DFT results

| crystal | case | functional | remark | result |
|---|---|---|---|---|
| Ge(111) with a single hydrogen atom chemisorbed on each first-layer germanium atom | etch step (*Ge)SiBr3 + HF(g) + H2O(g) → *GeH + H2O(g) + SiBr3F(g) (HF breaking the last Si-Ge back bond, with H2O as the proton's relay), cell area 1.25 nm² | r2SCAN+rVV10 | the saddle covers only a later part of the step | Si-F distance at the transition state (a bond that the reaction forms) 1.62 Å; O-H distance at the transition state (a bond that the reaction forms) 1.02 Å; Ge-H distance at the transition state (a bond that the reaction forms) 2.23 Å; scissile F–H bond length in the transition structure 2.65 Å; scissile O–H bond length in the transition structure 1.04 Å; scissile Si–Ge bond length in the transition structure 3.17 Å |
| (100) surface of Si₀.₅Ge₀.₅ whose dimers each carry OH on silicon and H on germanium, on alternate sides of the row | etch step (*Ge)2(*GeH)Si(OH) + HF(g) → (*Ge)2SiF(OH) + *GeH2 (HF breaking the Si-Ge dimer bond), cleavage of the 2.46 Å bond of the Si initially coordinated by O at 1.66 Å and Ge at 2.39, 2.39 and 2.46 Å, cell area 1.22 nm² | r2SCAN+rVV10 | one random arrangement of the alloy | Si-F distance at the transition state (a bond that the reaction forms) 2.15 Å; Ge-H distance at the transition state (a bond that the reaction forms) 2.02 Å; scissile F–H bond length in the transition structure 1.02 Å; scissile Si–Ge bond length in the transition structure 3.17 Å; lower bound on the magnitude of the TS imaginary frequency 246 cm-1 |
| NH₂/NH-terminated β-Si₃N₄(0001) (6.0 NH₂/nm², 6.0 NH/nm²) | etch step (*N)2SiF2 + CHF3(g) → (*N)SiF3 + *N(CHF2) (CHF3 breaking the Si-N back bond; once the site has reacted with 1 HF; the site also has a dative bond to *NH2), cell area 1.50 nm² | r2SCAN+rVV10 | - | Si-F distance at the transition state (a bond that the reaction forms) 1.78 Å; N-C distance at the transition state (a bond that the reaction forms) 2.50 Å; scissile F–C bond length in the transition structure 2.27 Å; scissile Si–N bond length in the transition structure 1.95 Å |
| α-cristobalite SiO2(101) with 4.9 single silanols per nm² | etch step (*O)3SiF + HF(g) → (*O)2SiF2 + *OH (HF breaking the Si-O back bond; biaxially strained by +2%), 1.70 nm² cell | r2SCAN+rVV10 | - | Si-F distance at the transition state (a bond that the reaction forms) 1.90 Å; O-H distance at the transition state (a bond that the reaction forms) 1.15 Å; scissile F–H bond length in the transition structure 1.21 Å; scissile Si–O bond length in the transition structure 1.76 Å; lower bound on the magnitude of the TS imaginary frequency 630 cm-1 |